The Ru_i defect in diamond cubic Si (Fd-3m) (charge -1, spin 1/2, about D2d symmetry, nucleus: Si with 4 Si at 2.35 to 2.36 Å, 5.94 Å from the atom with the most spin, mean of 4 alike) was studied in DD-PBE0 on HSE06 geometries (remark: the isotropic part lacks core polarization), where its isotropic ²⁹Si hyperfine coupling a equals 3.59 MHz and its axial ²⁹Si hyperfine coupling b (A∥ = a + 2b) equals -0.20 MHz.